Calculated properties

glassy InGaZnO4, In atom (with a share of the trapped electrons; neighbours O at 2.09, 2.21, 2.28 and 2.36 Å; nearest metal Zn at 2.52 Å; 2.92 Å from the defect) at interstitial H (charge -1; as a hydroxyl; nearest metals Zn at 2.6 Å, Ga at 2.7 Å, In at 2.7 Å, Zn at 2.8 Å and Ga at 2.8 Å) by LAK ΔSCF on r²SCAN geometries (remark: not checked against measurements; a learned potential made the glass; metals trap two of the electrons, and in HSE06 such forms are almost never as stable as charge +1; without the cell's charged background, about 0.2 eV higher per unit of positive charge) → core-level In 3d binding-energy shift (relative to its element's mean in the defect-free film) -0.27 eV